DFT results

DFT-r2SCAN gives RaBaSn2O6 [Fm-3m] a density of 8.06 g/cc, an energy relative to competing phases of 2 meV atom⁻¹ and a cohesive energy of 5.12 eV atom⁻¹.
DFT-HSE06 predicts that BiO(NO3) [Cm] has a calculated smallest direct gap of 2.55 eV.
DFT-r2SCAN predicts that Rb2Zn2AsP [P-6m2] has a density of 4.14 g/cc, an energy relative to competing phases of 7 meV atom⁻¹ and a cohesive energy of 2.34 eV atom⁻¹.
Boltzmann equation in r²SCAN predicts that BaCu2SnS4 [P3121] has a relative coherence contribution to the lattice thermal conductivity at 300 K (BTE, r2SCAN) of 11 %, an average κL at 300 K (BTE, r2SCAN) of 1.84 W m⁻¹ K⁻¹, a r2SCAN anisotropy ratio (max/min) of the lattice thermal conductivity κL at 300 K of 1.1, a lattice thermal conductivity along the least conductive direction at 300 K (r2SCAN) of 1.78 W m⁻¹ K⁻¹ and a mean phonon Γ/ω (r2SCAN, 300 K) of 4.2 %.
DFT-r2SCAN gives Pt4Cu3In [Im-3m] a formation energy from the elements of -0.24 eV atom⁻¹.
DFT-HSE06 gives Sc2(CN2)3 [C2/m] a calculated smallest direct gap of 4.35 eV.
DFT-HSE06 gives AsO2 [Pnma] (remark: without LO-TO splitting) a highest-frequency Γ mode without LO–TO splitting of 988 cm⁻¹.
linear response in PBEsol gives Cu4CdIn [F-43m] an electron-phonon interaction constant λ of 0.40.
the Bethe-Salpeter equation (on r²SCAN's bands) gives CsLiS [P4/nmm] (gap: G0W0) a BSE binding energy of the lowest singlet exciton of 0.399 eV, an energy separation from S1 to the first bright excitonic state of 0.000 meV, an offset above S1 of the lowest singlet exciton that is not optically dark of 0.000 meV, a total oscillator strength per unit volume of the lowest-energy bright exciton of 0.24 per nm³, a first bright exciton's oscillator strength in its most strongly absorbed polarisation of 0.4 per nm³ and a singlet–triplet energy gap ΔEST of 22.9 meV.
DFT-r2SCAN predicts that TiRuRhIn [P4/nmm] has a mean atomic volume of 15.4 Å³/atom.
DFT-r2SCAN predicts that Cu2SiTe3 [Imm2] has a formation energy from the elements of -0.11 eV atom⁻¹.
DFT-r2SCAN predicts that ordered ZnTe0.25S0.75 [P-43m] (remark: without LO-TO splitting) has a highest-frequency Γ mode without LO–TO splitting of 291 cm⁻¹.
r²SCAN+rVV10 gives TlBi(IO3)4 [Cc] a mean atomic volume of 16.1 Å³/atom.
a calculation of effective masses (r²SCAN on HSE06's structure, without spin-orbit coupling) predicts that ZnSb2O6 [P-31m] has a hole effective mass in the lightest direction of 1.44 m_0, a hole effective mass in the heaviest direction of 11.62 m_0, a splitting between the top two valence bands at the VBM of 0.57 eV, a r2SCAN minimum direct CB1–CB2 splitting near the CBM of 4.09 eV and a minimum VB1–VB2 splitting over states near the VBM of 0.19 eV.
DFT-PBEsol gives CaPdH2 [P4/mmm] a thermal pressure coefficient at 300 K (PBEsol) of 2.99 MPa/K.
the Bethe-Salpeter equation (on r²SCAN's bands) gives Li3N [P6/mmm] (gap: HSE06) a BSE binding energy of the lowest singlet exciton of 0.175 eV, an energy separation from S1 to the first bright excitonic state of 0.000 meV, a total oscillator strength per unit volume of the lowest-energy bright exciton of 0.63 per nm³ and a first bright exciton's oscillator strength in its most strongly absorbed polarisation of 0.9 per nm³.
Boltzmann equation in r²SCAN gives La2AgSBr5 [Pm] (temperature: 300) a r2SCAN direction-averaged lattice thermal conductivity κL at 300 K of 0.70 W m⁻¹ K⁻¹, a 300 K lattice thermal conductivity (LTC) in the lowest-κ direction from r2SCAN Boltzmann transport calculations of 0.58 W m⁻¹ K⁻¹, a ratio of largest to smallest principal lattice thermal conductivity at 300 K from the phonon Boltzmann equation at the r²SCAN level of 1.47, a r2SCAN BTE mode-averaged phonon linewidth normalized by frequency at 300 K of 7.2 % and a relative coherence contribution to the lattice thermal conductivity at 300 K (BTE, r2SCAN) of 31 %.
r²SCAN+rVV10 predicts that Li3TlCl6 [P-31c] (remark: without LO-TO splitting) has a highest-frequency Γ mode without LO–TO splitting of 308 cm⁻¹.
DFT-r2SCAN predicts that Na2UTiO6 [P21/c] has a net magnetic moment μ of 0.00 μB per atom.
DFT-PBEsol predicts that CuAl2Se3I [Cm] has a mean atomic volume of 24.7 Å³/atom.
DFT-r2SCAN gives Cs2BaF4 [Cmmm] a mean atomic volume of 30.8 Å³/atom.
PBEsol with the coupling to phonons gives YRhP [P63/mmc] an electronic specific heat coefficient γ of 8.30 mJ/(mol K²).
r²SCAN+rVV10 gives Cs2KRhCl6 [Fm-3m] a calculated energy gap of 2.07 eV.
r²SCAN+rVV10 predicts that LiGaGe2N4 [I-4] has a density of 5.33 g/cc, an energy relative to competing phases of 5 meV atom⁻¹ and a cohesive energy of 4.55 eV atom⁻¹.
r²SCAN+rVV10 gives ZnPO3I [P21] a formation energy from the elements of -1.82 eV atom⁻¹.
r²SCAN+rVV10, from the optical spectrum gives BaBi3Po6 [R-3m] a ħω_p (Drude) of 1.65 eV.
PBEsol, at 300 K with vibrations predicts that Hf5NiSb3 [P63/mcm] has a PBEsol volume at 300 K including vibrational effects of 19.70 Å³/atom.
DFT-PBEsol gives La5YF18 [C2] a density of 5.96 g/cc.
DFT-r2SCAN gives AlB2-type CaB2 a net magnetic moment μ of 0.00 μB per atom.
r²SCAN+rVV10 gives ZrSn2SeS5 [P3m1] a mean atomic volume of 23.4 Å³/atom.
DFT-PBE predicts that Li2TiZn3 [P4/mmm] has a formation energy from the elements of -0.17 eV atom⁻¹.
DFT-r2SCAN gives AgP8I [Pm] a mean atomic volume of 28.6 Å³/atom.